DFT results

r2SCAN predicts that Sn on In's site next to a vacancy of In in bixbyite In2O3 [Ia-3] (charge -2, on the In site with 6 O at 2.18 Å and the In site with 6 O at 2.13 to 2.23 Å, atom: O with 3 In at 2.04 to 2.12 Å, 2.5 Å from the defect) has a ground-state q_Bader(O) of -1.25 e and a defect-induced change in the Bader charge on oxygen of 0.04 e.
HSE06 gives Sn on Sc's site in ScAl7N8 [Cm] (an ordered alloy, with the pure elements as reservoirs) (remark: a hybrid suits this metal reservoir poorly; not checked against measurements) a defect formation energy with E_F halfway between the VBM and CBM of 3.88 eV, a q minimizing the formation energy E_f(q) at E_F = E_g/2 above the VBM of 1 e, a defect formation energy of the +1 charge state for E_F at the valence band edge of 1.19 eV and a defect formation energy of the -1 charge state for E_F at the valence band edge of 10.54 eV.
r2SCAN gives an O atom (bonded to 4 Zn; 3.61 Å from the defect) at interstitial H (charge +1; as a hydroxyl; nearest metals Zn at 2.5 Å, Zn at 2.5 Å, Zn at 2.5 Å, Zn at 2.6 Å and Zn at 2.7 Å) in amorphous In-Zn oxide (In:Zn = 1:3) (remark: not checked against measurements; a learned potential made the glass; without the cell's charged background, about 0.2 eV higher per unit of positive charge; with the core hole its sign may differ) an initial-state O 1s core-level shift (CLS) from the mean O binding energy in the defect-free film of -0.21 eV and an initial-state O 1s core-level shift (CLS) from the same atom's binding energy in the pristine structure of -0.05 eV.
harmonic transition-state theory on r2SCAN+rVV10//rev-vdW-DF2 predicts that SiH2F* → SiHF* + H* on Rh(211) (remark: the same calculation in rev-vdW-DF2 missed its lab check on barriers; the slab's lower magnetic state isn't used) has a log10(k_rev/s⁻¹) at 300 °C, per site at unit coverages of 4.6.
r2SCAN predicts that an In atom (bonded to 6 O; to 5 O without the defect; 2.49 Å from the defect) at an O vacancy (charge +2; the missing O was bonded to 2 In and 2 Ga; nearest metals Ga at 2.0 Å, Ga at 2.3 Å, In at 2.5 Å, In at 2.5 Å and Ga at 3.0 Å) in a-InGaZnO4 obtained at a quenching rate of 3 K ps⁻¹ (remark: such values missed their lab check, which had only other elements; a learned potential made the glass) has a QCC C_Q for In-115 of -220 MHz and an EFG asymmetry parameter η of 0.76.
r2SCAN+rVV10 gives a periodic (100) heterostructure of rutile-structured TiO2 and GeO2 (2/2 cation-layer stacking, stress-free) (remark: not checked against measurements) a relative energy vs. 0.5 rutile TiO2 + 0.5 rutile GeO2 of 10.0 meV per formula unit.
r2SCAN gives an H atom (neighbours Ga at 1.57 Å (which has 3 O), Zn at 1.93 Å (4 O); nearest O at 2.43 and 2.63 Å) at an O vacancy holding one H (charge 0; as H on metal; the missing O was bonded to 1 Ga and 3 Zn; nearest metals Zn at 1.7 Å, Ga at 1.8 Å, Zn at 2.0 Å, In at 3.2 Å and Ga at 3.5 Å) in amorphous oxide with a metal composition of In:Ga:Zn = 3:2:1 (remark: not checked against measurements; a learned potential made the glass; this form is never the stable one in HSE06) an isotropic ¹H HFCC of 4.7 MHz, a principal ¹H hyperfine coupling constant of least magnitude of 3.6 MHz, a ¹H hyperfine coupling tensor principal component (intermediate in magnitude) of 3.9 MHz and a principal ¹H hyperfine coupling constant of greatest magnitude of 6.7 MHz.
rev-vdW-DF2//r2SCAN+rVV10 gives the reaction Y* + F* + Si(CH3)3(OCH3)(g) → Y(OCH3)* + SiF(CH3)3(g) at a top Y atom (originally bonded to 8 F) on YF3 surface with (010) orientation (cell area 1.66 nm²) (remark: not checked against measurements) a reaction energy of the ligand's uptake of -0.01 eV.
r2SCAN-D4//PBE0-D3(BJ) predicts that the gas-phase reaction Ga(NiPr2)3 → Ga(NHiPr)(NiPr2)2 + propene (remark: not checked against measurements) has a one-step activation enthalpy at 298 K of 254.2 kJ mol⁻¹.
ωB97M-V//ωB97X-D3(BJ) predicts that the gas-phase dissociative electron attachment e⁻ + Ru(dmae) → Ru⁻ + dmae (dmae: 2-dimethylaminoethoxo) (remark: not checked against measurements; a ground state's spin is unsure; an atom's spin-orbit lowering may be too small) has a thermodynamic threshold energy at 0 K of 2.44 eV.
PBEsol gives S at 7 atoms per nm² sandwiched by MnP-type NiSi(010) on either side (sequence from the lowest layer up, close-packed atomic rows parallel to each other) (remark: the same calculation in r2SCAN missed its lab check; an idealized interface) a W_sep at the weakest cut of 0.92 J m-2.
PBE0-D3(BJ)/SMD//B3LYP-D4 predicts that the Si–Cl bond-breaking reaction of SiH3-Cl with water in the aqueous phase (associative reaction in pure water with 3 more waters included explicitly) (remark: this method missed its lab check; no saddle was found, so a constrained structure stands in for it) has a ΔG‡(TS1) vs. separated reactants (Si–O formation, 25 °C) of 20.3 kJ mol⁻¹.
CCSD(T)//ωB97X-D3(BJ) predicts that the gas-phase formation of SiCl3OH and HCl from SiCl4 and H2O by protonolysis (remark: the same calculation in ωB97M-V missed its lab check on activation energies) has an enthalpic barrier at 298 K from infinitely separated reactants along the singlet reaction path of 95.8 kJ mol⁻¹.
r2SCAN predicts that TiSi2 [Fddd, orthorhombic] (C54 structure, axes b < a < c, in biaxial tension in (100), equal strains in the plane, free along its normal) (remark: past the first instability in r2SCAN) has a strain energy E_s at biaxial strain ε = 10% of 295.2 meV/atom, a strain energy E_s at biaxial strain ε = 12% of 395.9 meV/atom, a strain energy E_s at biaxial strain ε = 14% of 499.5 meV/atom and a strain energy E_s at biaxial strain ε = 16% of 598.2 meV/atom.
r2SCAN+rVV10 predicts that a Si atom (bonded to 3 C and Cl) of intact adsorbed SiMe3Cl on surface-fluorinated (-111)-oriented monoclinic HfO2 (fluorine areal density 18.3 nm⁻²) (θ = 0.76 nm⁻²) (remark: the surface is metastable, as it has a lower form; a bond of the surface opens) has a distance from Si to its nearest bonded C neighbour of 1.84 Å, a maximum Si–C bond length of 1.85 Å, a r(Si-Cl) of 2.21 Å and a height along the surface normal, measured from the adsorbate-free slab's topmost heavy atom of 2.0 Å.
HSE06//r2SCAN+rVV10 gives bare zinc-blende ZnS(110) (remark: a thin slab's edges, which may be those of its other face) a valence band edge position vs. vacuum of -6.73 eV and a conduction-band minimum (CBM) referenced to vacuum of -3.11 eV.
PBEsol gives a single Cu adatom at a close-packed step of Ag(100) (remark: the same calculation in r2SCAN+rVV10 missed its lab check on metal adatoms) an adatom binding energy at the foot of the step, relative to the free atom (negative if bound) of -3.355 eV.
LDA gives perovskite BaTiO3 with 6 Zr for Ti in 8 formula units (one quasi-random cell, stress-free, space group Cmc21, pseudocubic axes a ≤ b ≤ c) (remark: the same calculation in PBEsol on the r2SCAN+rVV10 structure missed its lab check) an optical dielectric constant ε_opt (E ∥ a) of 5.21, an ε^∞_bb of 5.21 and an optical permittivity ε_∞ along c of 5.04.
HSE06 on r2SCAN geometries gives an O atom (bonded to 1 In, 1 Ga and 2 Zn; 3.17 Å from the defect) at an O vacancy holding one H (charge +1; as H on metal; the missing O was bonded to 1 In, 1 Ga and 2 Zn; nearest metals Zn at 1.9 Å, In at 2.0 Å, Ga at 2.9 Å, Zn at 3.5 Å and Zn at 3.6 Å) in amorphous In-Ga-Zn oxide (In:Ga:Zn = 5:1:6) (remark: such values missed their lab check; a learned potential made the glass; includes a lasting rearrangement of the glass) a ¹⁷O C_Q of 2.83 MHz.
PBEsol (partly with r2SCAN force constants) + T-matrix and Boltzmann transport gives a hydrogen atom occupying a phosphorus lattice site in ZB InP (zero net charge, vacancy-interstitial-type complex with hydrogen off-center, concentration 1x10^20 cm^-3) (remark: the same calculation in r2SCAN missed its lab check) an average defect scattering rate of 0.5 THz phonons from the force-constant difference alone of 0.20 ns⁻¹, an average defect scattering rate of 1 THz phonons from the force-constant difference alone of 8.4 ns⁻¹, an average defect scattering rate of 1.5 THz phonons from the force-constant difference alone of 64 ns⁻¹, an average defect scattering rate of 2 THz phonons from the force-constant difference alone of 69 ns⁻¹ and an average defect scattering rate of 3 THz phonons from the force-constant difference alone of 270 ns⁻¹.
PBE0-D3(BJ) predicts that the gas-phase reaction Sn(iPr)Cl3 → SnCl3 + iPr has a reaction enthalpy for bond cleavage at 298 K of 247.7 kJ mol⁻¹ and a ΔS_rxn at 298 K and 1 bar of 190 J/(mol K).
r2SCAN on r2SCAN+rVV10 geometries gives a C atom (bonded to 3 H and C; C-C 1.53 Å; one of 2 alike) of intact adsorbed AlEt3 on clean (100) surface of silicon with p(2×2) ordering of buckled dimers (θ = 0.85 nm⁻²) (remark: at best metastable, as a reacted form is lower) a ground-state partial charge on C from Bader analysis of 0.05 e, a net Bader charge of the core-ionized carbon atom, core-hole charge included of -1.11 e, a ΔN_Bader of the adsorbate (core-hole state minus ground state, overestimates charge transfer) of 0.12 and an initial-state C 1s CLS range over like atoms (max − min) of 0.27 eV.
PBE0-D3(BJ)/SMD//B3LYP-D4 with no outer waters predicts that the conversion of [Si(C2H4NO2)(OH)5]²⁻ and C2H5NO2 to [Si(C2H4NO2)2(OH)4]²⁻ and H2O in the aqueous phase (ligand, in any protonation state: glycinate) (remark: not checked against measurements, and ωB97M-V/SMD's mean absolute error on binding constants is 8.1 log units) has a log K at 25 °C of 3.0.
r2SCAN+rVV10 gives a surface W atom (bonded to H and 10 W, and to S of the adsorbate; level with the adsorbate-free surface's top heavy atom) beside reacted BuSH (split into C4H9S (on W) and H (on W)) on bare W(110) slab (θ = 0.88 nm⁻²) (remark: other products may be lower) a r(W-H) of 1.99 Å, a lower end of the W–W bond-length range of 2.73 Å, a longest W–W bond length of 3.24 Å and a surface–adsorbate W–S bond length of 2.40 Å.
DD-PBE0 on HSE06 geometries gives a nickel atom occupying a silicon lattice site in 4H-SiC (4H polytype, charge +1, spin 1/2, on the hexagonal site of Si, about Cs symmetry, nucleus: Ni with 4 C at 1.92 to 1.94 Å, part of the defect and with the most spin) (remark: transition-metal guests' couplings missed their lab check; much of the isotropic part may be the PAW potential's error; the orbital term is left out, and may be large) a ⁶¹Ni isotropic hyperfine coupling constant a_iso of 30.4 MHz.
harmonic transition-state theory on RPBE//rev-vdW-DF2 gives the reaction MoF2* + H* → MoF* + HF* on Mo(111) a lg(k_f/s⁻¹) at 200 °C, site-normalised, unit coverages of -4.1, a lg(k_f/s⁻¹) at 300 °C, site-normalised, unit coverages of -1.0, a lg(k_f/s⁻¹) at 400 °C, site-normalised, unit coverages of 1.2 and a log10(k_rev/s⁻¹) at 300 °C, per site at unit coverages of 12.3.
TASK predicts that oxygen vacancy near the a-Al2O3/a-SiO2 interface (2.1 Å from interface 2 in a-Al2O3, coordinated by 3 Al) (remark: one site in one model; the same calculation in HSE06 missed its lab check) has a 0/-2 trap level above the valence band edge of amorphous Al2O3 of 4.68 eV.
r2SCAN ΔSCF predicts that a Zn atom (neighbours O at 1.90, 1.98, 2.02 and 2.06 Å; nearest metal Zn at 3.05 Å; 2.55 Å from the defect) at interstitial H (charge +1; as a hydroxyl; nearest metals Zn at 2.5 Å, Zn at 2.6 Å, In at 2.8 Å, Zn at 2.8 Å and Zn at 2.9 Å) in amorphous oxide with a metal composition of In:Ga:Zn = 1:1:2 (remark: not checked against measurements; a learned potential made the glass; without the cell's charged background, about 0.2 eV higher per unit of positive charge) has a Zn 2p core-level shift (CLS) from the mean Zn binding energy in the pristine film of -0.14 eV.
HSE06//r2SCAN+rVV10 gives F/NH-terminated β-Si3N4(0001) (6.0 F/nm², 6.0 NH/nm²) after adsorption of 4.0 HF/nm² (cell area 1.50 nm²) (remark: a rebuilt layer, which a real surface needn't reach) a change in the vacuum level from the unmodified surface, with potentials aligned deep in the slab of 0.20 eV.
B3LYP-D4/C-PCM predicts that the first intermediate in the aqueous cleavage of the Nb-N bond of NbO(OH)2-NHNbO(OH)2 (a cluster model of the oxidised surface of a nitride of Nb) by HF2⁻ (3 further explicit waters, etchant at 1 mol/L, a path on which the metal first binds the new group; at this point: with the bond whole and a new group other than water on the metal) has a Nb–N_LG distance (LG: leaving group) of 2.189 Å, a Nb–F distance to the incoming group of 2.007 Å and an angle subtended at the central atom by the added group and the leaving group of 78 deg.
scalar-relativistic r2SCAN predicts that a pair of neutral Sc and Ba atoms in vacuum (lowest electronic state obtained, classical binary collision, repulsive part of the potential only, scandium on barium at rest, incident energy in the lab frame) (remark: not checked against measurements) has a nuclear stopping power per unit atomic number density at 133 eV of 241 eV Å², a nuclear stopping power per unit atomic number density at 398 eV of 434 eV Å², a nuclear stopping power per unit atomic number density at 1327 eV of 731 eV Å² and a nuclear stopping power per unit atomic number density at 3982 eV of 1120 eV Å².
rev-vdW-DF2 predicts that hfac ligand loss on Ru(0001) (RuO(hfac)* → RuO* + hfac*) (hfac: hexafluoroacetylacetonate) (remark: this method puts whole depositions too far uphill) has an energy of reaction with all species adsorbed separately of 0.11 eV.